We ran r2SCAN ΔSCF on N on O's site next to a vacancy of O in rutile SnO2 (space group P42/mnm) (charge +1, atom: Sn with 1 N at 1.99 Å and 4 O at 1.99 to 2.07 Å, 2.0 Å from the defect) (remark: such values missed their lab check, which had only other elements) and found that its Sn 3d core-electron binding energy shift (ΔCEBE) relative to the pristine lattice is 0.31 eV, its initial-state Sn 3d binding-energy shift with respect to the pristine crystal is 0.48 eV and its ΔE$_{B}$(Sn 3d) due to final-state effects (vs. the pristine host) is -0.17 eV. We ran r2SCAN ΔSCF on C on O's site next to Sn on Hf's site in monoclinic HfO2 (space group P21/c) (charge -2, on the O site with 4 Hf at 2.14 to 2.25 Å, atom: Sn with 1 C at 2.05 Å and 5 O at 2.07 to 2.34 Å, part of the defect) (remark: such values missed their lab check, which had only other elements) and found that its Sn 3d core-level binding energy shift relative to substitutional Sn on the Hf site in charge state 0 is -1.30 eV, its initial-state Sn 3d binding-energy shift with respect to the Sn_Hf defect with charge 0 is -1.06 eV and its core-hole screening contribution to the Sn 3d binding-energy shift with respect to substitutional Sn_Hf with charge 0 is -0.24 eV. When N on O's site next to Sn on Ga's site in InGaZnO4 (space group P2/m) (Ga and Zn ordered in rows, charge 0, on the O site with 2 Ga at 1.88 to 2.15 Å and 2 Zn at 1.97 Å, atom: Sn with 4 O at 1.99 to 2.05 Å and 1 N at 2.06 Å, part of the defect) is calculated with r2SCAN ΔSCF (remark: such values missed their lab check, which had only other elements), the Sn 3d core-level binding energy shift relative to substitutional Sn on the Ga site in charge state +1 is -1.01 eV, the initial-state Sn 3d binding-energy shift with respect to the Sn_Ga defect with charge +1 is -0.92 eV and the core-hole screening contribution to the Sn 3d binding-energy shift with respect to substitutional Sn_Ga with charge +1 is -0.09 eV.